Simulation summary

ωB97M-V//ωB97X-D3(BJ) run on gaseous Ti(NHtBu)(OMe)3, name: (tert-butylamido)trimethoxotitanium finished: N 2p component of the MO emptied upon vertical ionization = 70 %, C 2p component of the MO emptied upon vertical ionization = 9 %, Ti 3d component of the MO emptied upon vertical ionization = 8 %, O 2p component of the MO emptied upon vertical ionization = 7 %, root-mean-square radius of the orbital emptied on vertical ionisation = 1.6 Å